DFT results

## a-Al<sub>2</sub>O<sub>3</sub> with 7.2 F/nm², reaction Al* + 3 F* + SiBr4(g) → Al vacancy + AlF2Br(g) + SiFBr3(g) at a top Al atom (originally bonded to 2 O and 2 F), A = 1.11 nm² per surface cell
ωB97M-V//r2SCAN+rVV10 results
remark: r2SCAN+rVV10 missed its lab check on which materials etch; one patch of a glass that a learned potential made; the surface is metastable, as it has a lower form
ΔE<sub>rxn</sub> per atom removed (overall reaction): 2.83 eV

## baddeleyite-type hafnium oxide, Li substituting for Hf, overall spin moment 2 μB when the defect charge is +1, 1 μB when it is 0
r²SCAN results
remark: the same atoms are lower as another defect; one charge would lose its carrier to a band
ΔQ (+1/0): 2.40 amu^½ Å
maximum ionic displacement between the +1 and 0 charge states: 0.28 Å

## reaction BC* → B* + C* on Al/Ir-terminated IrAl(110)
r2SCAN+rVV10//rev-vdW-DF2 results
remark: the same calculation in rev-vdW-DF2 missed its lab check
activation barrier relative to the adsorbed reactant: 1.30 eV

## HfF<sub>4</sub>(100) with a single HfF<sub>4</sub> unit added, reaction Hf(CH3)* + F* + Al(CH3)3(g) → Hf(CH3)2* + AlF(CH3)2(g) at the added Hf atom (originally bonded to 6 F), A = 1.52 nm² per surface cell
RPBE//r2SCAN+rVV10 results
remark: not checked against measurements
ligand uptake energy (negative = exothermic): 0.95 eV

## SiHBr adsorbed on the Si-terminated TiSi(210) surface (b < c < a)
rev-vdW-DF2 results
closest Si(ads)–Ti(surf) contact: 2.58 Å
d<sub>min</sub>(Si_ads-Si_surf): 2.59 Å
closest H(ads)–Ti(surf) contact: 1.96 Å
closest Br(ads)–Ti(surf) contact: 2.63 Å
intra-adsorbate Si–H bond length: 1.58 Å
intra-adsorbate Si–Br bond length: 2.54 Å

## SiO<sub>2</sub>(101) (α-cristobalite, single SiOH: 4.9 nm⁻²), Al atom (in C9H23Al2O2; bonded to 2 O and 2 C) of the adsorbed product of the step O-SiMe3* + [AlMe2(OiPr)]2 → O-Al2Me3(OiPr)2* + SiMe4 (earlier: SiMe3(NMe2) binds at O-H and loses NMe2 as HNMe2), 0.61 nm⁻² coverage
r2SCAN ΔSCF on r2SCAN+rVV10 geometries results
remark: not checked against measurements; the product may have lower forms
core-level Al 2p3/2 binding-energy shift (relative to Al bonded to 2 O and 2 C in gaseous [AlMe2(OiPr)]2): 0.22 eV
initial-state part of the Al 2p3/2 shift (relative to Al bonded to 2 O and 2 C in gaseous [AlMe2(OiPr)]2): 0.74 eV
final-state (screening) part of the Al 2p3/2 shift (relative to Al bonded to 2 O and 2 C in gaseous [AlMe2(OiPr)]2): -0.52 eV

## 4H-silicon carbide, defect pair of P substituting for C and O substituting for C, lowest-energy configuration for each charge state
DD-r2SCAN results
remark: not checked against measurements
lowest eigenvalue of the elastic dipole tensor in charge state +1, with the Fermi level at the VBM (positive for lattice expansion): 6.2 eV
P<sub>2</sub> (principal elastic dipole components ordered P<sub>1</sub> ≤ P<sub>2</sub> ≤ P<sub>3</sub>, positive = expansive), q = +1, E<sub>F</sub> = E<sub>VBM</sub>: 17.1 eV
largest principal value of the elastic dipole tensor in charge state +1 with the Fermi level at the VBM (positive for lattice expansion): 34.6 eV

## C at the asymmetric 82° grain boundary (-1 3 -2)/(-1 0 1) in C54 TiSi2, lowest arrangement found, 4.97 solute atoms per nm², with a the shortest axis and c the longest
r²SCAN results
remark: not checked against measurements
avg. per-solute segregation energy (ref. ground-state site in bulk TiSi<sub>2</sub>, negative = attractive): -1.39 eV

## Pd monomer on Ag(111)
transition-state theory on r2SCAN+rVV10 results
remark: this method missed its lab check on barriers; only a scale, as the barrier is under 3 kT
per-path rate constant for hopping in the lowest-barrier direction at 25 °C: 2.4e+11 s⁻¹
per-path rate constant for hopping in the lowest-barrier direction at 100 °C: 3.6e+11 s⁻¹
per-path rate constant for hopping in the lowest-barrier direction at 250 °C: 5.8e+11 s⁻¹
per-path rate constant for hopping in the lowest-barrier direction at 400 °C: 7.6e+11 s⁻¹

## Ca+Hf co-substituted rocksalt GaN (cation-site fractions: 8.33% Ca, 8.33% Hf), stress-free, Ga<sub>40</sub>Ca<sub>4</sub>Hf<sub>4</sub>N<sub>48</sub> SQS supercell, one configuration
r2SCAN+rVV10 results
average effective coordination number of N: 5.6
mean bond length of nitrogen atoms: 2.130 Å

## Ge(100)-(2×1) with one Cl on each dimer atom and adsorbed O<sub>3</sub>, coverage 0.78 per nm², reacted: split into 3 × O (on Ge), 2 O-O bonds opened
r2SCAN+rVV10 results
remark: not checked against measurements; other products may be lower
reactive adsorption energy from the gas (negative if exothermic): -8.60 eV

## NH<sub>3</sub>-mediated water attack that cleaves the Si–C bond of SiF<sub>3</sub>-CH<sub>3</sub> (a molecular model of a low-κ organosilicate) in aqueous solution, 3 extra explicit H2O, [etchant] = 1 M, associative pathway
ωB97M-V/C-PCM//B3LYP-D4 results
remark: this method missed its lab check; the change with temperature is unreliable
base-10 logarithm of the per-bond Eyring rate in s⁻¹ at 80 °C and an etchant concentration of 1 mol L⁻¹: -8.6

## H⁻ + C<sub>2</sub>F<sub>4</sub>⁺ ion-pair channel of gas-phase CHF<sub>2</sub>CF<sub>2</sub> under electron impact, parent molecule: 1,1,2,2-tetrafluoroethyl radical
ωB97M-V//ωB97X-D3(BJ) results
remark: not checked against measurements; unsure, as CCSD(T) disagrees
E<sub>th</sub> (thermochemical, 0 K): 11.09 eV

## subsurface interstitial C in stepped Mo(321), 1.8 carbon atoms per nm², in the most stable of the sites lying 2.15 to 4.3 Å under the surface
r2SCAN+rVV10 on rescaled rev-vdW-DF2 geometries results
remark: the same calculation in rev-vdW-DF2 missed its lab check on pure metals
E<sub>abs</sub> (C reference: CH<sub>4</sub>(g) − 2 H<sub>2</sub>(g), exothermic if < 0): 2.52 eV
energy referenced to carbon adsorbed on the surface: 1.38 eV

## the Lu adatom on Lu-terminated CrB-type LuSi(010), ideal cut, lowest-energy termination
GGA-PBEsol results
remark: not checked against measurements; uses lower magnetic states in which it wasn't relaxed; this ideal face wouldn't be stable in equilibrium
effective formation energy for the stoichiometric composition of the bulk at 300 °C, relative to that bulk: 2.50 eV

## intermediate in the aqueous cleavage of the Si-N bond of Si(OH)3-NHSiF3 (a cluster model of silicon nitride) by acid hydrolysis with H3O⁺, 3 further explicit waters, etchant at 1 mol/L, associative path; at this point: adduct
B3LYP-D4/C-PCM results
Si–N_LG distance (LG: leaving group): 2.025 Å

## water attack facilitated by H3PO4(aq) on the SiN_x model cluster Si(NH2)3-NHSi(OH)3 with rupture of the Si–N bond, associative pathway, 3 additional explicit waters, etchant concentration 1 mol/L
r2SCAN-D4/SMD//B3LYP-D4 results
remark: this method missed its lab check; in ωB97M-V/SMD it lies below a neighboring minimum, so is no barrier from that side
ΔG(TS2, 2 H transfers) vs. separated reactants at 25 °C: -51.0 kJ mol⁻¹
Gibbs energy of the seventh transition state relative to the separated reactants (H transfer, 25 °C): -86.9 kJ/mol

## BF<sub>3</sub> on W(110) bearing a (2×1) half layer of O at threefold sites, intact molecule, surface coverage 0.88 nm^-2
rev-vdW-DF2 results
remark: not checked against measurements
adsorbate binding energy E<sub>b</sub> (more negative = stronger binding): -0.50 eV

## layered hexagonal (held flat) ZnO with Mg on 16.7% of the cation sites, stress-free, one quasi-random Zn40Mg8O48 cell
GGA-PBEsol results
remark: not checked against measurements
energy above the wurtzite phase: 89.6 meV per formula unit

## reaction Ru(cyclo[C(C(CH3)2)CHCHC(CH3)CHCH])(chd)* → Ru(chd)* + cyclo[C(C(CH3)2)CHCHC(CH3)CHCH]* on Ru(10-11), chd: 1,3-cyclohexadiene
RPBE//rev-vdW-DF2 results
remark: this method puts whole depositions too far uphill
reaction energy with each species adsorbed separately: -1.36 eV

## amorphous In2O3, In atom (with a share of the trapped electrons; neighbours O at 2.08, 2.11, 2.19 and 2.45 Å; nearest metal In at 2.73 Å; 3.54 Å from the defect) at interstitial H (charge -1; as a hydroxyl; nearest metals In at 2.6 Å, In at 2.7 Å, In at 2.8 Å, In at 2.9 Å and In at 3.0 Å)
r²SCAN results
remark: such values missed their lab check, which had only other elements; a learned potential made the glass; metals trap two of the electrons, and in HSE06 such forms are almost never as stable as charge +1; includes a lasting rearrangement of the glass
indium-115 quadrupolar coupling C_Q: -292 MHz
electric field gradient asymmetry parameter: 0.48

## Co(CH<sub>2</sub>CHCH)(CO)<sub>3</sub>(ads) on CoSi(100) with Co/Si termination
r2SCAN+rVV10//rev-vdW-DF2 results
remark: the same calculation in rev-vdW-DF2 missed its lab check; the slab's lower magnetic state isn't used
formation energy taking Co(s), CH<sub>4</sub>(g), H<sub>2</sub>O(g) and H<sub>2</sub>(g) as the reference states: 8.05 eV

## monoclinic (P21/c) ZrO2 with Si on 6.25% of the cation sites, clamped to the polar phase's (001) plane at 0% biaxial strain, in its own lowest orientation, one quasi-random Zr30Si2O64 cell
r²SCAN results
remark: not checked against measurements
shortest axis of the pseudocubic unit cell: 5.060 Å
length of the middle pseudocubic axis: 5.328 Å
largest pseudocubic lattice parameter: 5.387 Å

## wurtzite-structure ZnO with 50% of its cation sites occupied by Mg, (0001) growth plane, +1% biaxial strain, disorder represented by a single quasi-random Zn<sub>24</sub>Mg<sub>24</sub>O<sub>48</sub> supercell
GGA-PBEsol results
remark: not checked against measurements
a-axis length: 3.287 Å
c-axis lattice constant: 5.093 Å